{"compound": "C40 TaSi2", "system": "(0001) facet, 10.9 Å film", "method": "PET-MAD-S 1.6 (machine-learned potential)", "surface energy per unit area [J/m2]": 2.25}
{"compound": "orthorhombic In3PAsSb", "space_group": "#44", "system": "(100) facet, 8.7 Å film", "method": "PET-OMat-S (machine-learned potential)", "surface energy per unit area [J/m2]": 0.41}
{"compound": "orthorhombic PtPd5Si3", "space_group": "#38", "system": "(010) facet, 22.2 Å film", "method": "MACE-MPA-0 (machine-learned potential)", "surface energy per unit area [J/m2]": 1.42}
{"compound": "tetragonal W4BO", "space_group": "#119", "system": "(100) facet, 4.4 Å film", "method": "LDA", "remark": "doubtful: it includes the strain energy of another functional's geometry", "surface energy per unit area [J/m2]": 2.30}
{"compound": "orthorhombic CoSbO4", "space_group": "#74", "system": "(110) facet, 4.2 Å film", "method": "PET-MAD-S 1.6 (machine-learned potential)", "surface energy per unit area [J/m2]": 1.18}
{"compound": "hcp Zn", "space_group": "P63/mmc", "system": "(0001) surface, 10.2 Å film", "method": "LDA", "remark": "doubtful: it includes the strain energy of another functional's geometry", "surface energy per unit area [J/m2]": 0.50, "measured": "surface energy = 0.575 J/m² (hcp, single crystal, (0001) face, cleavage)"}
{"compound": "Ca3S2Se", "space_group": "P-6m2", "system": "(11-20) surface, 8.0 Å film", "method": "LDA", "remark": "doubtful: it includes the strain energy of another functional's geometry", "surface energy per unit area [J/m2]": 0.87}
{"compound": "hexagonal MnFe3", "space_group": "#187", "system": "(11-20) facet, 6.1 Å film", "method": "PBEsol", "remark": "doubtful", "surface energy per unit area [J/m2]": 4.06}
{"compound": "rhombohedral AgAl", "space_group": "#166", "system": "(11-20) facet, 8.9 Å film", "method": "PBE", "surface energy per unit area [J/m2]": 0.88}
{"compound": "rhombohedral PtCoO2", "space_group": "#166", "system": "(11-20) facet, 7.0 Å film", "method": "MACE-MPA-0 (machine-learned potential)", "surface energy per unit area [J/m2]": 0.97}
{"compound": "orthorhombic TiWO5", "space_group": "#31", "system": "(100) facet, 9.4 Å film", "method": "PBEsol", "surface energy per unit area [J/m2]": 0.78}
{"compound": "rhombohedral LaGaO3", "space_group": "#167", "system": "(11-20) facet, 5.6 Å film", "method": "RPBE", "remark": "doubtful: it includes the strain energy of another functional's geometry", "surface energy per unit area [J/m2]": 0.78}
{"compound": "fluorite-type CoSi2", "system": "(111) facet, 15.4 Å film", "method": "LDA", "remark": "doubtful: it includes the strain energy of another functional's geometry", "surface energy per unit area [J/m2]": 1.77}
{"compound": "rocksalt PbSe", "system": "(110) facet, 8.7 Å film", "method": "r2SCAN", "remark": "doubtful: it includes the strain energy of another functional's geometry", "surface energy per unit area [J/m2]": 0.31}
{"compound": "GeSiO4", "space_group": "P-421m", "system": "(001) surface, 11.2 Å film", "method": "PBE", "remark": "doubtful: it includes the strain energy of another functional's geometry", "surface energy per unit area [J/m2]": 2.26}
{"compound": "hexagonal LuTe", "space_group": "#194", "system": "(11-20) facet, 10.0 Å film", "method": "PBE", "remark": "doubtful: it includes the strain energy of another functional's geometry", "surface energy per unit area [J/m2]": 0.71}
{"compound": "pyrite-type ZnSe2", "space_group": "Pa-3", "system": "(110) surface, 8.8 Å film", "method": "PET-OMat-S (machine-learned potential)", "surface energy per unit area [J/m2]": 0.25}
{"compound": "L12 AuCu3", "space_group": "#221", "system": "(111) facet, 6.5 Å film", "method": "EAM (force field)", "surface energy per unit area [J/m2]": 1.37}
{"compound": "tetragonal ordered Mg0.2Hg0.8Te", "space_group": "#119", "system": "(100) facet, 9.2 Å film", "method": "r2SCAN+rVV10", "remark": "doubtful: it includes the strain energy of another functional's geometry", "surface energy per unit area [J/m2]": 0.29}
{"compound": "CaSb2", "space_group": "P21/m", "system": "(010) surface, 10.7 Å film", "method": "PBE+D3(BJ)", "remark": "doubtful: it includes the strain energy of another functional's geometry", "surface energy per unit area [J/m2]": 0.86}
{"compound": "CdHg2S3", "space_group": "P3m1", "system": "(11-20) surface, 4.2 Å film", "method": "MACE-MPA-0 (machine-learned potential)", "surface energy per unit area [J/m2]": 0.16}
{"compound": "orthorhombic TiMo", "space_group": "#67", "system": "(010) facet, 9.1 Å film", "method": "PBEsol", "remark": "doubtful: it includes the strain energy of another functional's geometry", "surface energy per unit area [J/m2]": 2.41}
{"compound": "orthorhombic Na2PdAs2", "space_group": "#63", "system": "(100) facet, 12.0 Å film", "method": "PET-MAD-S 1.6+D3(BJ) (machine-learned potential)", "surface energy per unit area [J/m2]": 0.56}
{"compound": "trigonal In2NAs", "space_group": "#156", "system": "(11-20) facet, 3.9 Å film", "method": "PBEsol", "surface energy per unit area [J/m2]": 0.32}